Simulation summary

[DFT (r2SCAN)] AlB2-type MgB2 (P6/mmm): transverse speed of sound = 6.94 km/s, Debye temperature = 1046 K [experimental value: Debye temperature 965 K (polycrystal, calorimetric)]